DFT results

Compound  System  Theory  Remark  NQCC C_Q for ²H [MHz]  ηQ
am-InGaZnO₄  H atom (neighbours Zn at 1.70 Å (which has 4 O), Ga at 1.86 Å (5 O); nearest O at 2.43 and 2.57 Å) at interstitial H (charge -1; as H on metal; nearest metals Zn at 1.7 Å, Ga at 1.9 Å, In at 3.0 Å, In at 3.3 Å and Zn at 3.4 Å)  HSE06 on r2SCAN geometries  such values missed their lab check, which had only other elements; a learned potential made the glass; usually not the lowest form at this charge  0.039  0.86